The reaction Zr-O + H2 → Zr-H + H-O of one molecule with one Zr-O bond in vitreous Zr₂Al₂O₇ (at one 2.23 Å bond picked for a low transition state, with the attacked Zr bonded to 7 O, and the leaving O to 3 Zr at angles of 87° and 146° to the bond, in the product) was studied in r²SCAN+rVV10 (remark: a learned potential made the glass; other bonds change too), where its distance of the departing oxygen atom from the attacked zirconium atom equals 2.89 Å, its Zr···H separation of the attacked centre and the guest molecule's attacking atom equals 2.11 Å, its r(attacking H···transferred H) equals 2.17 Å and its internuclear distance r from the migrating H to the leaving-group O equals 1.01 Å.